## Hf$_5$Ti (No. 44)
r2SCAN results
cell volume per atom: 21.3 Å³/atom

## Cr$_2$O$_6$Y (No. 162)
r2SCAN+U results
logarithmic derivative of the magnetic moment with respect to volume: 0.73
incompressibility K: 162 GPa

## BaSrZn$_3$ (No. 63)
r2SCAN+rVV10 results
plasma energy ħω_p: 3.56 eV
rms Fermi velocity ⟨v_F²⟩^(1/2): 4.24 ×10⁵ m/s
product of resistivity and mean free path: 18.0 ×10⁻¹⁶ Ω m²
smallest intraband plasma frequency: 2.44 eV
largest principal value of ω$_p$: 4.22 eV
resistivity scaling figure of merit ρλ for the best axis: 13.4 ×10⁻¹⁶ Ω m²

## Rh3Bi2S2 (C2/m)
r2SCAN results
avg. Bader vol. (Rh): 16.9 Å3
avg. Bader vol. (Bi): 24.0 Å3
avg. Bader vol. (S): 20.9 Å3

## BaPbSr (No. 62)
r2SCAN results
formation energy relative to the convex hull: 0.0 meV/atom
cohesive energy: 2.97 eV per atom
volumetric mass density: 5.64 g/cm^3
formation energy per atom including spin-orbit coupling: -0.775 eV per atom

## C3H4N3ORbS3 (No. 2)
r2SCAN+rVV10 results
avg. Bader vol. (Rb): 27.3 Å3
avg. Bader vol. (C): 7.2 Å3
avg. Bader vol. (O): 19.6 Å3
avg. Bader vol. (N): 13.7 Å3
avg. Bader vol. (H): 2.5 Å3
avg. Bader vol. (S): 29.9 Å3

## Ge$_2$IrLa$_4$ (No. 12)
r2SCAN results
incompressibility K: 58.1 GPa

## GeP$_2$Rb$_2$ (No. 72)
r2SCAN+rVV10 results
formation energy relative to the convex hull: 0.0 meV/atom
cohesive energy: 3.06 eV per atom
volumetric mass density: 3.34 g/cm^3

## BaBiLaO$_6$Sr (No. 16)
r2SCAN results
n(Bi 6s) per atom summed over filled states: 1.0
DOS-weighted average of E − E$_{VBM}$ over occupied Bi 6s states: -7.81 eV
n(Bi 6p) per atom summed over filled states: 1.1
DOS-weighted average of E − E$_{VBM}$ over occupied Bi 6p states: -3.27 eV
n(O 2p) per atom summed over filled states: 5.0
DOS-weighted average of E − E$_{VBM}$ over occupied O 2p states: -1.23 eV

## Ni(NO$_3$)$_2$·4H$_2$O (No. 2)
r2SCAN+U+rVV10 results
n(O 2p) per atom summed over filled states: 4.7
DOS-weighted average of E − E$_{VBM}$ over occupied O 2p states: -3.81 eV

## AgInMg$_2$ (No. 123)
r2SCAN results
calculated band gap E$_g$: 0.00 eV

## AgBiS2 (R-3m)
r2SCAN+rVV10 results
energy separation between the two highest valence bands: 0.83 eV

## BiMgZr (No. 129)
r2SCAN results
elastic stiffness C11: 106 GPa
elastic stiffness C12: 50.5 GPa
elastic stiffness C13: 37.4 GPa
elastic stiffness C33: 138 GPa
elastic stiffness C44: 32.1 GPa
elastic stiffness C66: 54.2 GPa

## AgAs$_2$O$_8$Ta (No. 164)
r2SCAN results
EFG V$_{zz}$ (Ag): -2.32 ×10²¹ V/m²
(V$_{xx}$ − V$_{yy}$)/V$_{zz}$ at the Ag site: 0.00
EFG V$_{zz}$ (Ta): 1.39 ×10²¹ V/m²
(V$_{xx}$ − V$_{yy}$)/V$_{zz}$ at the Ta site: 0.00
abs(C$_Q$) for Ta: 107 MHz
highest Ta NQR frequency: 22.9 MHz

## Au$_2$BiPRb$_4$ (No. 38)
HSE06 results
calculated band gap E$_g$: 1.62 eV

## N$_3$OsRb$_4$ (No. 2)
r2SCAN+rVV10 results
hole eff. mass (11° from [110]): 37 m_0
hole eff. mass (14° from [1$\bar{1}$0]): 50 m_0

## CrI$_2$ (chromium diiodide) (No. 12)
r2SCAN+U+rVV10 results
B/G: 1.73
longitudinal wave velocity: 2.48 km s⁻¹
transverse acoustic velocity: 1.41 km s⁻¹
Debye sound velocity v$_D$: 1.57 km s⁻¹
Debye temp.: 145 K
glass limit of κ$_{lat}$: 0.28 W/mK

## GaPtTi$_2$ (No. 123)
r2SCAN results
spectral reflectance R(λ) at 450 nm: 50 %
spectral reflectance R(λ) at 550 nm: 55 %
spectral reflectance R(λ) at 633 nm: 54 %
spectral reflectance R(λ) at 650 nm: 54 %

## NbO$_8$ScSi$_2$ (No. 119)
r2SCAN results
cell volume per atom: 10.4 Å³/atom

## AlMg$_{14}$Si (No. 38)
r2SCAN results
unscreened plasma energy of the conduction electrons: 5.14 eV
lowest principal unscreened plasma frequency: 4.80 eV
energy of the lowest plasmon mode: 11.74 eV
localized surface plasmon resonance quality factor −ε$_1$/ε$_2$ at 633 nm: 2.1
percentage of solar radiation absorbed by an opaque slab: 13 %
daylight transmittance of a 10 nm film: 19 %

## Cu$_5$Pt (No. 8)
r2SCAN results
mean imaginary dielectric constant ε₂ due to interband transitions at wavelengths of 800 to 2500 nm: 28

## FeB$_4$ (iron tetraboride) (No. 71)
r2SCAN results
unscreened plasma energy of the conduction electrons: 3.40 eV
lowest principal unscreened plasma frequency: 2.94 eV
energy of the lowest plasmon mode: 9.08 eV
percentage of solar radiation absorbed by an opaque slab: 62 %
daylight transmittance of a 10 nm film: 42 %
width of the energy range where the principal components of Re ε differ in sign: 0.00 eV

## Co$_2$Cr$_8$CuFeS$_{16}$ (No. 160)
r2SCAN results
on-site magnetic moment m_Cu: -0.09 μ_B
on-site magnetic moment m_Fe: -3.46 μ_B

## NpO$_6$SrZr (No. 163)
r2SCAN results
nearest-neighbour Np–O distance: 2.07 angstrom
nearest-neighbour Zr–O distance: 2.11 angstrom
nearest-neighbour Sr–O distance: 2.56 angstrom

## Ag4HgF12 (Immm)
r2SCAN results
nearest-neighbour Ag–F distance: 2.05 angstrom
nearest-neighbour Hg–F distance: 2.32 angstrom

## Ba3CaPdO6 (R-3c)
HSE06 results
calculated band gap E$_g$: 3.51 eV

## Mg$_8$RuSn$_2$ (No. 71)
r2SCAN results
n(Ru 4d) per atom summed over filled states: 8.3
Ru 4d-band center vs. E$_F$ (occupied states): -1.44 eV
n(Sn 5s) per atom summed over filled states: 1.8
Sn 5s-band center vs. E$_F$ (occupied states): -7.60 eV
n(Sn 5p) per atom summed over filled states: 4.4
Sn 5p-band center vs. E$_F$ (occupied states): -2.65 eV

## Ga$_2$Ni$_5$Sn (No. 139)
r2SCAN results
ratio of absorption cross-section to particle volume for a small sphere suspended in water at wavelengths of 400 to 700 nm: 24 μm²/μm³
ratio of absorption cross-section to particle volume for a small sphere suspended in water at wavelengths of 700 to 1350 nm: 4.7 μm²/μm³

## Ag$_6$ScY (No. 12)
r2SCAN results
Re ε$_r$ at 633 nm wavelength: -3.5
imaginary part of the dielectric function at 633 nm: 11

## Zr3AsN (Cmcm)
r2SCAN results
avg. Bader vol. (Zr): 15.5 Å3
avg. Bader vol. (As): 24.2 Å3
avg. Bader vol. (N): 12.7 Å3

## AgCoO$_4$Pd (No. 74)
r2SCAN+U results
bulk modulus B$_0$: 176 GPa

## BiNbSn (No. 70), 119Sn Mössbauer spectroscopy
r2SCAN results
δ$_{IS}$ (Sn, rel. to CaSnO$_3$ or SnO$_2$): 2.10 mm/s
nuclear quadrupole splitting of Sn: 2.07 mm/s
EFG V$_{zz}$ (Sn): -24.1 ×10²¹ V/m²
(V$_{xx}$ − V$_{yy}$)/V$_{zz}$ at the Sn site: 0.47